Calculated properties

We ran r2SCAN on EuSeO₄ (Cmcm, #63) and found that its number of electrons in occupied 5d states per Eu atom is 0.7, its EF-referenced center of mass of the occupied Eu 5d partial DOS is -7.07 eV, its number of electrons in occupied 4f states per Eu atom is 6.7, its EF-referenced center of mass of the occupied Eu 4f partial DOS is -0.14 eV, its number of electrons in occupied 4p states per Se atom is 1.4 and its EF-referenced center of mass of the occupied Se 4p partial DOS is -9.64 eV.
We ran r2SCAN+U on Sr₂CrO₄Cl (Pbcm, #57) and found that its number of electrons in occupied 3d states per Cr atom is 3.9, its band center ε_3d − E_VBM of occupied Cr states is -4.91 eV, its number of electrons in occupied 3p states per Cl atom is 5.8, its band center ε_3p − E_VBM of occupied Cl states is -3.04 eV, its number of electrons in occupied 2p states per O atom is 5.0 and its band center ε_2p − E_VBM of occupied O states is -3.89 eV.
When C₃H₉Br₂N (P2₁/c, #14) is calculated with r2SCAN+rVV10, the number of electrons in occupied 4p states per Br atom is 5.4 and the band center ε_4p − E_VBM of occupied Br states is -0.83 eV.
When Na3NpO4(OH)2 (Fdd2) is calculated with r2SCAN, the number of electrons in occupied 1s states per H atom is 0.3 and the band center ε_1s − E_VBM of occupied H states is -4.77 eV.
We ran r2SCAN on Y₅ON₄ (Immm, #71) and found that its number of electrons in occupied 4d states per Y atom is 1.5, its EF-referenced center of mass of the occupied Y 4d partial DOS is -3.76 eV, its number of electrons in occupied 2p states per O atom is 4.9, its EF-referenced center of mass of the occupied O 2p partial DOS is -5.95 eV, its number of electrons in occupied 2p states per N atom is 4.2 and its EF-referenced center of mass of the occupied N 2p partial DOS is -3.58 eV.
We ran r2SCAN on Fe₄Co₂SnSi (P4̄m2, #115) and found that its number of electrons in occupied 5p states per Sn atom is 3.3, its EF-referenced center of mass of the occupied Sn 5p partial DOS is -4.49 eV, its number of electrons in occupied 3p states per Si atom is 3.2 and its EF-referenced center of mass of the occupied Si 3p partial DOS is -4.61 eV.
When Ru₃S₈ (R3̄, #148) is calculated with r2SCAN, the number of electrons in occupied 4d states per Ru atom is 7.0, the EF-referenced center of mass of the occupied Ru 4d partial DOS is -2.55 eV, the number of electrons in occupied 3p states per S atom is 4.2 and the EF-referenced center of mass of the occupied S 3p partial DOS is -4.52 eV.
We ran r2SCAN on LaRhGa₄ (Pmma, #51) and found that its number of electrons in occupied 4s states per Ga atom is 1.1, its EF-referenced center of mass of the occupied Ga 4s partial DOS is -6.78 eV, its number of electrons in occupied 4p states per Ga atom is 2.0 and its EF-referenced center of mass of the occupied Ga 4p partial DOS is -3.67 eV.
We ran r2SCAN on Ta₄FeNi (I422, #97) and found that its number of electrons in occupied 5d states per Ta atom is 4.0, its EF-referenced center of mass of the occupied Ta 5d partial DOS is -2.22 eV, its number of electrons in occupied 3d states per Fe atom is 6.9, its EF-referenced center of mass of the occupied Fe 3d partial DOS is -1.84 eV, its number of electrons in occupied 3d states per Ni atom is 8.7 and its EF-referenced center of mass of the occupied Ni 3d partial DOS is -2.83 eV.
We ran r2SCAN+rVV10 on C19H16N2O (P-1) and found that its number of electrons in occupied 2p states per C atom is 2.8, its band center ε_2p − E_VBM of occupied C states is -5.06 eV, its number of electrons in occupied 1s states per H atom is 0.7, its band center ε_1s − E_VBM of occupied H states is -5.75 eV, its number of electrons in occupied 2p states per O atom is 4.6 and its band center ε_2p − E_VBM of occupied O states is -3.73 eV.
When Ti₅TaRh₆ (Immm, #71) is calculated with r2SCAN, the number of electrons in occupied 3d states per Ti atom is 2.8, the EF-referenced center of mass of the occupied Ti 3d partial DOS is -2.39 eV, the number of electrons in occupied 5d states per Ta atom is 4.0, the EF-referenced center of mass of the occupied Ta 5d partial DOS is -2.26 eV, the number of electrons in occupied 4d states per Rh atom is 8.3 and the EF-referenced center of mass of the occupied Rh 4d partial DOS is -3.25 eV.
We ran r2SCAN on Pd₁₂CuZn₃ (P4/mmm, #123) and found that its number of electrons in occupied 4d states per Pd atom is 9.4, its EF-referenced center of mass of the occupied Pd 4d partial DOS is -2.64 eV, its number of electrons in occupied 3d states per Cu atom is 9.7, its EF-referenced center of mass of the occupied Cu 3d partial DOS is -2.17 eV, its number of electrons in occupied 3d states per Zn atom is 10 and its EF-referenced center of mass of the occupied Zn 3d partial DOS is -7.00 eV.